BaTiO3 (perovskite, 8 f.u. cell, 1 La in place of Ba, 1 Ga in place of Ti), 1 SQS cell, stress = 0 | PBEsol (remark: not checked against measurements) | excess energy over a mechanical mixture of 0.875 perovskite BaTiO3 and 0.125 perovskite LaGaO3: 20.6 meV per formula unit